With HSE06 ΔSCF on r2SCAN+rVV10 geometries, we obtain for a C atom (in C12H15HfS; bonded to 3 C and Hf; one of 2 alike) of the adsorbed product of the step O-Hf(MeCp)2(OMe)* + H2S → O-Hf(MeCp)2(SH)* + MeOH (earlier: Hf(MeCp)2Me(OMe) binds at O-H and loses Me as CH4) on α-cristobalite SiO2(101) surface with 4.9 single silanol groups per nm² (coverage 0.61 per nm²) (remark: its lab check passed, but had no case like this; the product may have lower forms) a core-level C 1s binding energy (from the vacuum level of the adsorbate-free surface, calibrated to one measured line) of 290.39 eV.

Calculations on a C atom (bonded to 2 H and 2 C) of intact adsorbed butanal on bare Mo(110) slab (coverage 0.89 per nm²) with r2SCAN ΔSCF on r2SCAN+rVV10 geometries (remark: its lab check passed, but had no case like this) yield a core-level C 1s binding energy (from the Fermi level, calibrated to one measured line) of 285.05 eV.

With r2SCAN ΔSCF on r2SCAN+rVV10 geometries, we obtain for a C atom (bonded to 2 H and O, and to Ir of the surface) of intact adsorbed HCHO on bare Ir(111) slab (coverage 0.98 per nm²) (remark: at best metastable, as a reacted form is lower) a core-level C 1s binding energy (from the Fermi level, calibrated to one measured line) of 284.31 eV.

Calculations on a C atom (bonded to H and 2 C) of intact adsorbed hexafluoroacetylacetone (enol) on bare a-InGaZnO4 (coverage 0.86 per nm²) with HSE06 ΔSCF on r2SCAN+rVV10 geometries (remark: its lab check passed, but had no case like this; one small patch, and a learned potential made the glass; at best metastable, as a reacted form is lower; a bond of the surface opens) yield a core-level C 1s binding energy (from the vacuum level of the adsorbate-free surface, calibrated to one measured line) of 290.64 eV.

Calculations on a C atom (bonded to 2 H, N and C; one of 4 alike) of intact adsorbed Zr(NEtMe)4 on pristine MgO(100) (coverage 0.71 per nm²) with r2SCAN ΔSCF on r2SCAN+rVV10 geometries (remark: its lab check passed, but had no case like this) yield a core-level C 1s binding energy (from the vacuum level of the adsorbate-free surface, calibrated to one measured line) of 290.12 eV.

Calculations on a C atom (bonded to H, C and S, and to Ru of the surface) of intact adsorbed thiophene on Ru(0001)-(2×2) with 0.25 ML of O in hcp sites (coverage 0.99 per nm²) with r2SCAN ΔSCF on r2SCAN+rVV10 geometries (remark: its lab check passed, but had no case like this; partly dissociated, with a bond stretched by over 18%; a bond of the surface opens) yield a core-level C 1s binding energy (from the Fermi level, calibrated to one measured line) of 284.04 eV.

With RPBE ΔSCF on r2SCAN+rVV10 geometries, we obtain for a C atom (bonded to 3 H and C) of intact adsorbed BuSH on bare Rh(111) slab (coverage 1.01 per nm²) (remark: its lab check passed, but had no case like this; at best metastable, as a reacted form is lower) a core-level C 1s binding energy (from the Fermi level, calibrated to one measured line) of 284.38 eV.

With PBEsol ΔSCF on r2SCAN+rVV10 geometries, we obtain for a C atom (in C5H8O2; bonded to H and 2 C) of reacted acetylacetone (enol) (inserted into a surface Si-Si bond) on Si(100)-(2×1):H,OH with one of each on every dimer and all OH along the same edge of the row (coverage 0.85 per nm²) (remark: other products may be lower) a core-level C 1s binding energy (from the vacuum level of the adsorbate-free surface, calibrated to one measured line) of 288.68 eV.

Calculations on a C atom (in C4FeO4; bonded to O and Fe, and to Cu of the surface; one of 2 alike) of reacted Fe(CO)5 (split into C4FeO4 (on Cu) and CO (on Cu)) on bare Cu(111) (coverage 1.14 per nm²) with r2SCAN ΔSCF on r2SCAN+rVV10 geometries (remark: its lab check passed, but had no case like this; other products may be lower) yield a core-level C 1s binding energy (from the Fermi level, calibrated to one measured line) of 285.82 eV.

With r2SCAN ΔSCF on r2SCAN+rVV10 geometries, we obtain for a C atom (bonded to 3 H and C; one of 2 alike) of intact adsorbed 3-hexyne on bare W(110) slab (coverage 0.88 per nm²) (remark: its lab check passed, but had no case like this) a core-level C 1s binding energy (from the Fermi level, calibrated to one measured line) of 284.80 eV.

With PBEsol ΔSCF on r2SCAN+rVV10 geometries, we obtain for a surface C atom (bonded to 4 Si; 2.3 Å below the surface's top heavy atom; one of 12 alike) of (0001) surface of 4H-SiC with every top-layer Si atom terminated by a single OH (remark: an idealized termination) a core-level C 1s binding energy (from the vacuum level, calibrated to one measured line) of 287.82 eV and a core-level C 1s binding-energy shift (relative to the substrate's own line) of -0.05 eV.

Calculations on a C atom (bonded to 3 H and C) of intact adsorbed EtSH on pristine AlN(10-10) (coverage 1.08 per nm²) with r2SCAN ΔSCF on r2SCAN+rVV10 geometries (remark: its lab check passed, but had no case like this; at best metastable, as a reacted form is lower) yield a core-level C 1s binding energy (from the vacuum level of the adsorbate-free surface, calibrated to one measured line) of 290.48 eV.

Calculations on a C atom (bonded to 2 H, C and S) of intact adsorbed HexSH on hydroxylated monoclinic HfO2(-111), with 2.3 terminal OH and 2.3 bridging OH per nm² (coverage 0.76 per nm²) with PBEsol ΔSCF on r2SCAN+rVV10 geometries (remark: its lab check passed, but had no case like this) yield a core-level C 1s binding energy (from the vacuum level of the adsorbate-free surface, calibrated to one measured line) of 290.51 eV.

With PBEsol ΔSCF on r2SCAN+rVV10 geometries, we obtain for a C atom (bonded to 3 H and C; one of 3 alike) of intact adsorbed AlEt3 on hydroxyl-terminated α-Al2O3(0001) at a bridging OH coverage of 15.3 nm⁻² (coverage 0.73 per nm²) (remark: its lab check passed, but had no case like this) a core-level C 1s binding energy (from the vacuum level of the adsorbate-free surface, calibrated to one measured line) of 288.63 eV.

With PBEsol ΔSCF on r2SCAN+rVV10 geometries, we obtain for a C atom (in C12H13Ru; bonded to H and 2 C, and to 2 Ru of the surface) of reacted (benzene)(1,3-cyclohexadiene)ruthenium (split into C12H13Ru (on Al and Ru) and H (on Ru)) on pristine RuAl(110) (coverage 1.00 per nm²) (remark: its lab check passed, but had no case like this; other products may be lower) a core-level C 1s binding energy (from the Fermi level, calibrated to one measured line) of 284.85 eV.

With r2SCAN ΔSCF on r2SCAN+rVV10 geometries, we obtain for a C atom (bonded to H and 2 C; one of 2 alike) of gaseous 1,3-butadiene (isolated molecule) a core-level C 1s binding energy (from the vacuum level, calibrated to one measured line) of 290.81 eV, a core-level C 1s binding-energy shift (relative to C bonded to 4 H in gaseous CH4) of -0.03 eV, an initial-state part of the C 1s shift (relative to C bonded to 4 H in gaseous CH4) of 0.88 eV and a final-state (screening) part of the C 1s shift (relative to C bonded to 4 H in gaseous CH4) of -0.91 eV.